Simulation summary

## Ru2BaO6 [P-31m]
HSE results
calculated band gap: 0.00 eV

## CrRb2Cl4 [I4/mmm], (1 0 0) surface, 5.0 Å thick
GGA-PBEsol results
electron affinity: 3.63 eV

## MnFe4Ni5 [P4/m]
PET-OMat-S (machine-learned potential) results
volume: 11.3 Å³ per atom

## YMg4Sr3 [P4/mmm], neutral strontium on the yttrium site (SrY), calculated in a cell of 32 atoms
r²SCAN results
density of states within about 0.4 eV of the Fermi level: 0.851 states/eV per atom